DFT results

According to PET-MAD-S 1.6 (machine-learned potential), monoclinic As2BeGe2P2Zn (space group C2, #5) has a Hill shear modulus of 49.57 GPa, a Young's modulus E in the Hill approximation of 121.4 GPa, a maximum zone-centre vibrational frequency of the computational cell of 534.9 1/cm, a mixing energy relative to ZnGeAsP and BeGeAsP in the I212121 structure of 4.031 meV/atom, a VRH Poisson's ratio of 0.225 and a longitudinal sound speed in the polycrystalline material of 5.580 km s⁻¹.
According to GFN1-xTB (tight binding), rhombohedral Ga3InP3Sb (space group R3m, #160) has a Hill shear modulus of 28.48 GPa, a Young's modulus E in the Hill approximation of 75.15 GPa, a maximum zone-centre vibrational frequency of the computational cell of 326.6 1/cm, a mixing energy relative to In4SbP3 and Ga4SbP3 in the P-43m structure of -117.9 meV/atom, a VRH Poisson's ratio of 0.319 and a Vickers hardness H_V from an empirical formula of 4.301 GPa.
At the SevenNet-0 (machine-learned potential) level, WMo6 (space group R-3) shows a Hill shear modulus of 11.37 GPa, a Young's modulus E in the Hill approximation of 33.62 GPa, a second-order elastic constant C11 of 279.9 GPa, a second-order elastic constant C12 of 244.2 GPa, a second-order elastic constant C13 of 260.1 GPa and a second-order elastic constant C33 of 266.3 GPa.
At the MACE-MPA-0 (machine-learned potential) level, rhombohedral C3N4Ti7 (space group R3m, #160) shows a Hill shear modulus of 192.8 GPa, a Young's modulus E in the Hill approximation of 468.6 GPa, a second-order elastic constant C11 of 524.0 GPa, a second-order elastic constant C12 of 140.7 GPa, a second-order elastic constant C13 of 158.8 GPa and a second-order elastic constant C33 of 503.2 GPa.
According to SevenNet-l3i5 (machine-learned potential), triclinic Ge2Mg4O12SiSn (space group P1, #1) has a Hill shear modulus of 48.57 GPa, a Young's modulus E in the Hill approximation of 126.7 GPa, a maximum zone-centre vibrational frequency of the computational cell of 773.5 1/cm, a mixing energy relative to Mg2SnGeO6 and Mg2SiGeO6 in the Cm structure of -24.01 meV/atom, a VRH Poisson's ratio of 0.304 and a longitudinal sound speed in the polycrystalline material of 6.395 km s⁻¹.
According to MACE-MPA-0 (machine-learned potential), tetragonal C3HfTa2 (space group I4/mmm, #139) has a Hill shear modulus of 231.0 GPa, a Young's modulus E in the Hill approximation of 566.0 GPa, a second-order elastic constant C11 of 645.6 GPa, a second-order elastic constant C12 of 230.8 GPa, a second-order elastic constant C13 of 155.7 GPa and a second-order elastic constant C33 of 713.9 GPa.
According to PET-MAD-S 1.6+D3(BJ) (machine-learned potential), Al4As3P (space group P-43m) has a Hill shear modulus of 42.16 GPa, a Young's modulus E in the Hill approximation of 106.0 GPa, a maximum zone-centre vibrational frequency of the computational cell of 401.0 1/cm, a mixing energy relative to AlAs and AlP in the F-43m structure of 5.061 meV/atom, a VRH Poisson's ratio of 0.257 and a Vickers hardness H_V from an empirical formula of 6.367 GPa.
According to MACE-MPA-0 (machine-learned potential), orthorhombic B4ScTa (space group Pmmm, #47) has a Hill shear modulus of 214.2 GPa, a Young's modulus E in the Hill approximation of 503.5 GPa and a VRH Poisson's ratio of 0.175.
According to WC, tetragonal Ag2AlGaTe4 (space group I-4, #82) has a Hill shear modulus of 15.49 GPa, a Young's modulus E in the Hill approximation of 42.29 GPa, a maximum zone-centre vibrational frequency of the computational cell of 306.0 1/cm, a mixing energy relative to AgGaTe2 and AgAlTe2 in the I-42d structure of 1.305 meV/atom, a VRH Poisson's ratio of 0.365 and a longitudinal sound speed in the polycrystalline material of 3.589 km s⁻¹.
At the PET-OMat-S+D3(BJ) (machine-learned potential) level, orthorhombic NiPtSi2Ti2 (space group Pmc21, #26) shows a Hill shear modulus of 101.6 GPa, a Young's modulus E in the Hill approximation of 259.2 GPa, a VRH Poisson's ratio of 0.276, a longitudinal sound speed in the polycrystalline material of 6.297 km s⁻¹, a polycrystalline shear wave velocity of 3.502 km s⁻¹ and a Debye temperature derived from elastic moduli of 487.0 K.
At the DFT (LDA) level, trigonal Al2GaP3 (space group P3m1, #156) shows a Hill shear modulus of 51.53 GPa, a Young's modulus E in the Hill approximation of 129.6 GPa, a second-order elastic constant C11 of 167.8 GPa, a second-order elastic constant C12 of 55.41 GPa, a second-order elastic constant C13 of 44.77 GPa and a second-order elastic constant C33 of 177.7 GPa.
According to PET-OMat-S (machine-learned potential), monoclinic Bi2Sb2Se3Te3 (space group Cm, #8) has a Hill shear modulus of 9.13 GPa, a Young's modulus E in the Hill approximation of 22.55 GPa, a VRH Poisson's ratio of 0.235, a longitudinal sound speed in the polycrystalline material of 2.037 km s⁻¹, a polycrystalline shear wave velocity of 1.199 km s⁻¹ and a Debye temperature derived from elastic moduli of 122.7 K.
According to DFT-PBE, SrCaF4 (space group P4/mmm) has a Hill shear modulus of 33.30 GPa, a Young's modulus E in the Hill approximation of 86.32 GPa, a second-order elastic constant C11 of 113.2 GPa, a second-order elastic constant C12 of 56.04 GPa, a second-order elastic constant C13 of 40.08 GPa and a second-order elastic constant C33 of 135.8 GPa.
According to PET-OMat-S (machine-learned potential), monoclinic AlBIn2P4 (space group Cm, #8) has a Hill shear modulus of 39.85 GPa, a Young's modulus E in the Hill approximation of 101.7 GPa, a VRH Poisson's ratio of 0.276, a Vickers hardness H_V from an empirical formula of 6.018 GPa, a longitudinal sound speed in the polycrystalline material of 5.736 km s⁻¹ and a polycrystalline shear wave velocity of 3.191 km s⁻¹.
At the MACE-MPA-0+D3(BJ) (machine-learned potential) level, rhombohedral ordered InSe0.5S0.5 (space group R3m, #160) shows a Hill shear modulus of 15.44 GPa, a Young's modulus E in the Hill approximation of 38.84 GPa, a second-order elastic constant C11 of 73.60 GPa, a second-order elastic constant C12 of 28.27 GPa, a second-order elastic constant C13 of 8.50 GPa and a second-order elastic constant C33 of 31.91 GPa.
At the PET-MAD-S 1.6 (machine-learned potential) level, monoclinic Cd3SSeTe (space group Cm, #8) shows a Hill shear modulus of 14.01 GPa and a Young's modulus E in the Hill approximation of 38.24 GPa.
At the DFT-r2SCAN level, monoclinic AlAsGa2InP3 (space group Pm, #6) shows a Hill shear modulus of 45.82 GPa, a Young's modulus E in the Hill approximation of 115.4 GPa, a mixing energy relative to In2Ga2P3As and Al2Ga2P3As in the Amm2 structure of 11.71 meV/atom, a VRH Poisson's ratio of 0.260, a Vickers hardness H_V from an empirical formula of 6.918 GPa and a longitudinal sound speed in the polycrystalline material of 5.819 km s⁻¹.
At the SevenNet-0 (machine-learned potential) level, monoclinic Ge2NbSi2Ti (space group C2, #5) shows a Hill shear modulus of 57.94 GPa and a Young's modulus E in the Hill approximation of 152.6 GPa.
At the MACE-MPA-0 (machine-learned potential) level, rhombohedral CIn2S (space group R3m, #160) shows a Hill shear modulus of 15.45 GPa, a Young's modulus E in the Hill approximation of 38.59 GPa, a second-order elastic constant C11 of 88.24 GPa, a second-order elastic constant C12 of 32.08 GPa, a second-order elastic constant C13 of 2.96 GPa and a second-order elastic constant C33 of 27.35 GPa.
According to PET-OMAD-S (machine-learned potential), monoclinic GeHfSi3Ti3 (space group Pm, #6) has a Hill shear modulus of 87.32 GPa, a Young's modulus E in the Hill approximation of 217.1 GPa, a VRH Poisson's ratio of 0.243, a longitudinal sound speed in the polycrystalline material of 6.306 km s⁻¹, a polycrystalline shear wave velocity of 3.673 km s⁻¹ and a Debye temperature derived from elastic moduli of 488.0 K.
According to EAM (force field), monoclinic Fe3Ni2Pt (space group C2/m, #12) has a Hill shear modulus of 46.45 GPa, a Young's modulus E in the Hill approximation of 127.2 GPa, a VRH Poisson's ratio of 0.369, a longitudinal sound speed in the polycrystalline material of 4.408 km s⁻¹, a polycrystalline shear wave velocity of 2.009 km s⁻¹ and a Debye temperature derived from elastic moduli of 298.3 K.
At the EAM (force field) level, tetragonal CoFe2Pd (space group P4/mmm, #123) shows a Hill shear modulus of 38.36 GPa, a Young's modulus E in the Hill approximation of 106.4 GPa, a second-order elastic constant C11 of 223.8 GPa, a second-order elastic constant C12 of 127.2 GPa, a second-order elastic constant C13 of 158.8 GPa and a second-order elastic constant C33 of 152.0 GPa.
At the PET-OMat-S (machine-learned potential) level, orthorhombic ordered Zr0.5Ti0.5Si (space group Pmn21, #31) shows a Hill shear modulus of 87.88 GPa and a Young's modulus E in the Hill approximation of 218.0 GPa.
According to SevenNet-l3i5 (machine-learned potential), monoclinic AlIn2N8Sc4Y (space group Pm, #6) has a Hill shear modulus of 89.47 GPa, a Young's modulus E in the Hill approximation of 227.3 GPa, a maximum zone-centre vibrational frequency of the computational cell of 625.7 1/cm and a mixing energy relative to YSc4In3N8 and YSc4Al3N8 in the Pm structure of 13.52 meV/atom.